{"compound": "Tl2PdClBr3", "space_group": "Amm2", "system": "(010) surface, 20.2 Å film", "method": "DFT-r2SCAN", "specific surface energy [J/m^2]": 0.19}
{"compound": "Mg₂Pb₃S₃Se₂", "space_group": "R3̄m, rhombohedral", "system": "(112̄0)-oriented surface, film 4.0 angstroms in thickness", "method": "DFT-HSE06", "specific surface energy [J/m^2]": 0.16}
{"compound": "ScSeS", "space_group": "P1̄, triclinic", "system": "(110)-oriented surface, film 11.5 angstroms in thickness", "method": "r²SCAN-L", "remark": "doubtful: it includes the strain energy of another functional's geometry", "specific surface energy [J/m^2]": 0.64}
{"compound": "Hf₂ZnC", "space_group": "R3̄m, rhombohedral", "system": "(112̄0)-oriented surface, film 9.7 angstroms in thickness", "method": "DFT-PBEsol", "specific surface energy [J/m^2]": 2.48}
{"compound": "CoNi2", "space_group": "Immm", "system": "(001) surface, 7.3 Å film", "method": "MEAM (force field)", "specific surface energy [J/m^2]": 2.00}
{"compound": "Cs₃H₂F", "space_group": "I4/mmm, tetragonal", "system": "(110)-oriented surface, film 9.2 angstroms in thickness", "method": "DFT-PBEsol", "specific surface energy [J/m^2]": 0.11}
{"compound": "AlCu", "space_group": "P2₁/m, monoclinic", "system": "(010)-oriented surface, film 6.0 angstroms in thickness", "method": "vdW-DF-C09", "specific surface energy [J/m^2]": 1.81}
{"compound": "Ru3GaAl2", "space_group": "Cmmm", "system": "(010) surface, 6.3 Å film", "method": "DFT-r2SCAN", "specific surface energy [J/m^2]": 2.46}
{"compound": "Sr6RhSb2", "space_group": "P-62m", "system": "(10-10) surface, 15.0 Å film", "method": "HSE03", "remark": "doubtful: it includes the strain energy of another functional's geometry", "specific surface energy [J/m^2]": 0.37}
{"compound": "NbFeGe", "space_group": "Pnma", "system": "(100) surface, 12.5 Å film", "method": "r²SCAN+rVV10", "specific surface energy [J/m^2]": 2.97}
{"compound": "InSn₂", "space_group": "I4/mmm, tetragonal", "system": "(001)-oriented surface, film 7.4 angstroms in thickness", "method": "DFT-HSE06", "remark": "doubtful: it includes the strain energy of another functional's geometry", "specific surface energy [J/m^2]": 0.47}
{"compound": "La₄N₂O", "space_group": "R3̄m, rhombohedral", "system": "(112̄0)-oriented surface, film 9.1 angstroms in thickness", "method": "vdW-DF-cx", "remark": "doubtful: it includes the strain energy of another functional's geometry", "specific surface energy [J/m^2]": 1.34}
{"compound": "RbScS₂", "space_group": "R3̄m, rhombohedral", "system": "(112̄0)-oriented surface, film 11.4 angstroms in thickness", "method": "WC", "specific surface energy [J/m^2]": 0.58}
{"compound": "MgNi₄Ga₃", "space_group": "R3̄m, rhombohedral", "system": "(101̄0)-oriented surface, film 3.6 angstroms in thickness", "method": "r²SCAN+rVV10", "specific surface energy [J/m^2]": 1.85}
{"compound": "Pd6CuAl2", "space_group": "Fmmm", "system": "(100) surface, 6.0 Å film", "method": "HSE12s", "remark": "doubtful: it includes the strain energy of another functional's geometry", "specific surface energy [J/m^2]": 1.45}
{"compound": "Sc₃PtGa₅", "space_group": "P6̄2m, hexagonal", "system": "(101̄0)-oriented surface, film 22.9 angstroms in thickness", "method": "HSEsol", "remark": "doubtful: it includes the strain energy of another functional's geometry", "specific surface energy [J/m^2]": 1.78}
{"compound": "TaNbCrFe", "space_group": "P4mm, tetragonal", "system": "(110)-oriented surface, film 6.5 angstroms in thickness", "method": "DFT-PBEsol", "specific surface energy [J/m^2]": 2.88}
{"compound": "BeCd₃Te₄", "space_group": "I4̄2m, tetragonal", "system": "(100)-oriented surface, film 12.5 angstroms in thickness", "method": "DFT-HSE06", "specific surface energy [J/m^2]": 0.69}
{"compound": "LaZn₄", "space_group": "Cmcm, orthorhombic", "system": "(100)-oriented surface, film 12.5 angstroms in thickness", "method": "MACE-MPA-0 (machine-learned potential)", "specific surface energy [J/m^2]": 1.02}
{"compound": "La₂Cu₃Al", "space_group": "P6₃/mmc, hexagonal", "system": "(101̄0)-oriented surface, film 14.4 angstroms in thickness", "method": "PET-OMat-S (machine-learned potential)", "specific surface energy [J/m^2]": 0.75}
{"compound": "Mo2CSi", "space_group": "P-6m2", "system": "(11-20) surface, 7.4 Å film", "method": "r²SCAN+SOC", "specific surface energy [J/m^2]": 2.49}
{"compound": "Ti₂Ni₃Si₄", "space_group": "P3̄m1, trigonal", "system": "(112̄0)-oriented surface, film 5.7 angstroms in thickness", "method": "DFT-HSE06", "remark": "doubtful: it includes the strain energy of another functional's geometry", "specific surface energy [J/m^2]": 1.85}
{"compound": "Sn₂Se₃", "space_group": "R3̄c, rhombohedral", "system": "(0001)-oriented surface, film 9.7 angstroms in thickness", "method": "DFT-HSE06", "remark": "doubtful: it includes the strain energy of another functional's geometry", "specific surface energy [J/m^2]": 0.08}
{"compound": "CoGeO₃", "space_group": "C2/c, monoclinic", "system": "(001)-oriented surface, film 4.9 angstroms in thickness", "method": "GAM", "remark": "doubtful: it includes the strain energy of another functional's geometry", "specific surface energy [J/m^2]": 0.60}